Calculated properties

As4La5P (Immm) by PET-MAD-S 1.6 (machine-learned potential) (remark: without LO-TO splitting) → highest-frequency Γ mode without LO–TO splitting 235 cm⁻¹
Ag2Al2S3Te (C2) by DFT-PBEsol (remark: without LO-TO splitting) → highest-frequency Γ mode without LO–TO splitting 425 cm⁻¹
FeGa2MnNi4 (P4/mmm) by MACE-MPA-0 (machine-learned potential) (remark: without LO-TO splitting) → highest-frequency Γ mode without LO–TO splitting 265 cm⁻¹
ClO4Sb2Y (P4/mmm) by SevenNet-l3i5 (machine-learned potential) (remark: without LO-TO splitting) → highest-frequency Γ mode without LO–TO splitting 513 cm⁻¹